Calculated properties

O vacancy near the amorphous SiO2/amorphous InGaZnO4 interface, 6.4 Å into the amorphous InGaZnO4 from interface 1, total charge 0, reaction: the O vacancy + H2 → 2 H on its cations; r2SCAN (remark: one path at one site in one model; may include a change elsewhere in the stack; not checked against measurements); energy of the transition state relative to the neutral site alone and H2 in the gas: 1.43 eV; energy of the final state relative to the neutral site alone and H2 in the gas: 0.17 eV
regular Si–Si bond near the Si(001)/SiO2 interface, 0.2 Å into the amorphous SiO2 from interface 2, total charge 0, reaction: Si-Si + H2 → Si-H + H-Si; HSE06 (remark: one path at one site in one model; a route with other bond changes is lower; not checked against measurements); energy of the transition state relative to the neutral site alone and H2 in the gas: 2.86 eV
an O vacancy near the interface of monoclinic HfO2(001) on amorphous SiO2, 1.5 Å into the monoclinic HfO2 from interface 1, total charge 0, reaction: the O vacancy + H2 → 2 H on its cations; HISS (remark: one path at one site in one model; the H2 is bound to the site; not checked against measurements); energy of the transition state relative to the neutral site alone and H2 in the gas: -0.06 eV; energy of the final state relative to the neutral site alone and H2 in the gas: -1.56 eV
an O vacancy near the interface of SiO2 on Si0.5Ge0.5(001) strained to Si, 0.9 Å into the Si0.5Ge0.5 from interface 1, total charge 0, reaction: Si-Si + H2 → Si-H + H-Si; r2SCAN+rVV10 (remark: one path at one site in one model; not checked against measurements); energy of the transition state relative to the neutral site alone and H2 in the gas: 1.48 eV; energy of the final state relative to the neutral site alone and H2 in the gas: -0.55 eV
a regular Hf-O bond near the interface of amorphous HfO2 on amorphous In2O3, 1.5 Å into the amorphous HfO2 from interface 2, total charge 0, reaction: among the atoms of Hf-O + H2, a step that breaks In-O, In-O, In-O, In-O, In-O, O-Hf and H-H and forms In-O, In-O, In-O, In-O, In-O, In-O, In-O, O-H and O-H; HSE06 (remark: one path at one site in one model; a more direct path may be much lower; an end point may not be fully relaxed; may include a change elsewhere in the stack; more than one step, with one saddle converged; not checked against measurements); energy of the transition state relative to the neutral site alone and H2 in the gas: 1.77 eV